At the HSE06 at r2SCAN's lattice level, C on the Si site neighboring Ti replacing Si in 4H-SiC (polytype 4H, defect charge 0, local symmetry C1) (remark: the defect has a further local mode, which wasn't calculated) shows a mean distance from C to 3 C neighbours (for the defect's C) of 1.648 Å.